We ran PBEsol on YHfAu2Ge2 in P-3m1 and found that its lowest zone-center optical phonon frequency (negative if imaginary) is -50.08 cm-1.

We ran HSE06 on In₂Al₃As₅ in I4̄m2, no. 119 (P = 1 GPa) and found that its lowest zone-center optical phonon frequency (negative if imaginary) is 50.77 cm-1.

When Zr2MnFeRu4 in I4/mmm is calculated with PBEsol, the lowest zone-center optical phonon frequency (negative if imaginary) is 100.6 cm-1.

We ran r2SCAN on LiH₃N₃C₃O₃Cl in R3m, no. 160 and found that its lowest zone-center optical phonon frequency (negative if imaginary) is 46.99 cm-1, its relative permittivity εr (electronic contribution, averaged over directions) is 2.514, its direction-averaged n(0) is 1.585 and its linear birefringence (e-ray index minus o-ray index) is -0.273.

When Ru₂Al₃ in I4/mmm, no. 139 (+2% axial strain in the [100] direction) is calculated with r2SCAN, the lowest zone-center optical phonon frequency (negative if imaginary) is 144.7 cm-1.

When TaMoCuPt in Pmmm is calculated with PBEsol, the lowest zone-center optical phonon frequency (negative if imaginary) is 112.2 cm-1, the electron-phonon coupling constant λ is 0.723 and the electron MFP at 300 K is 3.687 nm.

When thortveitite-type Sc₂Ge₂O₇ (biaxially strained by +1.5% in the (100) plane) is calculated with HSE06, the lowest zone-center optical phonon frequency (negative if imaginary) is 29.63 cm-1.

We ran r2SCAN on Na₂PtS₂ in Immm, no. 71 and found that its lowest zone-center optical phonon frequency (negative if imaginary) is 90.99 cm-1, its relative permittivity εr (electronic contribution, averaged over directions) is 5.792 and its direction-averaged n(0) is 2.407.

We ran PBEsol on Mg₂Cd₃HgSe₆ in P3m1, no. 156 and found that its lowest zone-center optical phonon frequency (negative if imaginary) is 18.13 cm-1, its average lattice thermal conductivity at 300 K is 2.457 W/m-K, its κL (⊥ c, 300 K) is 2.971 W/m-K and its κl,avg (300 K, no isotope scattering) is 2.504 W/m-K.

When Ca₂YMg₃ in P4/mmm, no. 123 is calculated with PBEsol, the lowest zone-center optical phonon frequency (negative if imaginary) is 89.80 cm-1, the phonon-limited basal-plane resistivity at 300 K is 29.92 micro-ohm cm, the phonon-limited resistivity along the c axis at 300 K is 34.90 micro-ohm cm, the electron-phonon coupling constant λ is 0.365 and the electron MFP at 300 K is 5.338 nm.

We ran HISS on Na₂HgSiS₄ in I4̄2m, no. 121 (-4.5% axial strain in the [110] direction) and found that its lowest zone-center optical phonon frequency (negative if imaginary) is 44.86 cm-1.

When Sn₃Si₃N₈ in R3̄m, no. 166 is calculated with HSE06, the lowest zone-center optical phonon frequency (negative if imaginary) is 172.6 cm-1.

We ran PBEsol on Ga₃BP₃Sb in Amm2, no. 38 (lattice parameters set to Al₃BP₃Sb values) and found that its lowest zone-center optical phonon frequency (negative if imaginary) is 75.44 cm-1.

When NaLiAl₂Te₄ in I4̄, no. 82 is calculated with r2SCAN, the lowest zone-center optical phonon frequency (negative if imaginary) is 44.96 cm-1, the relative permittivity εr (electronic contribution, averaged over directions) is 5.295, the direction-averaged n(0) is 2.301 and the linear birefringence (e-ray index minus o-ray index) is 0.034.

We ran SevenNet-l3i5 (machine-learned potential) on Mg₃Zn₄Te₇ in R3m, no. 160 and found that its lowest zone-center optical phonon frequency (negative if imaginary) is 19.66 cm-1.

When BaMnPF in P4/nmm is calculated with r2SCAN, the lowest zone-center optical phonon frequency (negative if imaginary) is 72.36 cm-1.

We ran PET-OMAD-S (machine-learned potential) on MgSnCu3Ag in R3m and found that its lowest zone-center optical phonon frequency (negative if imaginary) is 36.84 cm-1.

We ran PBEsol on KPt2Se3 in R-3m (on the lattice of RbPt2Se3) and found that its lowest zone-center optical phonon frequency (negative if imaginary) is 47.41 cm-1.

When 15R-SiC (+1.6% (112̄0) biaxial strain, out-of-plane dimension fixed) is calculated with MACE-MPA-0 (machine-learned potential), the lowest zone-center optical phonon frequency (negative if imaginary) is 155.6 cm-1.

When Ag₂Cu₂TiTe₄ in I4̄2m, no. 121 (biaxially strained by -1.5% in the (001) plane) is calculated with r2SCAN, the lowest zone-center optical phonon frequency (negative if imaginary) is 43.86 cm-1.

When Cd₄ZnS₅ in I4̄m2, no. 119 is calculated with r2SCAN, the lowest zone-center optical phonon frequency (negative if imaginary) is 42.15 cm-1.

When Ag2TlBiI4Br2 in P1 (on the lattice of Na2TlBiI4Br2) is calculated with PBEsol, the lowest zone-center optical phonon frequency (negative if imaginary) is 21.53 cm-1, the relative permittivity εr (electronic contribution, averaged over directions) is 5.800 and the direction-averaged n(0) is 2.408.

We ran r2SCAN on chalcopyrite CdSnSb₂ and found that its lowest zone-center optical phonon frequency (negative if imaginary) is 35.08 cm-1.

We ran HSE06 on MgZrIrCo in F4̄3m, no. 216 (biaxially strained by -1.5% in the (110) plane) and found that its lowest zone-center optical phonon frequency (negative if imaginary) is 187.4 cm-1.